Simulation summary

a-SiO2 with an OH site density of 4.1 sites/nm², reaction O-H* + Ge2H6 → O-GeH3* + GeH4, 1.45 nm² supercell, gas pressure 10 Pa
functional: transition-state theory on r2SCAN+rVV10
remark: this method missed its lab check on sticking probabilities; one patch of a glass that a learned potential made; the slab has a lower form; with estimated vibrations
log10 of the net rate per site in s⁻¹ at 150 °C, ignoring competing reactions: -19.1
log10 of the net rate per site in s⁻¹ at 250 °C, ignoring competing reactions: -15.4
log10 of the net rate per site in s⁻¹ at 350 °C, ignoring competing reactions: -12.9
log10 of the net rate per site in s⁻¹ at 450 °C, ignoring competing reactions: -11.1